First-principles data

Formula; Space group; System; Theory; Remark; Result
ordered MoSe0.25S0.75Te; -; W atom occupying a Mo lattice site (WMo) (next to 2 S, 1 Se and 3 Te) in a sheet, substitution level 1/16; PET-OMat-S (machine-learned potential); -; ΔE_sub 0.43 eV
GeN4O2Si2Ti; P1; -; SevenNet-l3i5 (machine-learned potential); -; mean atomic volume 13.7 Å³ per atom
Al4Sb3Bi; Pmm2; -; PET-MAD-S 1.6 (machine-learned potential); -; compression modulus 50 GPa
LaO4Ta(010) surface; P2/c; d_slab = 17.0 Å; r2SCAN+rVV10; -; computed Eg^dir 4.446 eV
ordered Cd0.25Zn0.75Se; P-43m; In atom occupying a Cd lattice site (InCd), substitution level 1/4; r2SCAN+SOC; doubtful: it includes the strain energy of another functional's geometry; ΔE_sub 1.37 eV
As4Sc3Th; Pm-3m; Sn atom occupying an As lattice site (SnAs) (next to 6 Sc), Sn doping level: 12.5%; r2SCAN; -; average DOS within approximately ±0.4 eV of the Fermi level 0.258 states/eV per atom
Co3PbSn2Th3; Amm2; -; PET-OMat-S (machine-learned potential); -; "transverse elastic wave velocity in the polycrystal 2.009 km s⁻¹; ΘD (elastic) 240.1 K"
Ge2PbSi; R3m; -; PET-MAD-S 1.6 (machine-learned potential); without LO-TO splitting; highest phonon wavenumber at q = 0 (without LO–TO splitting) 371 cm-1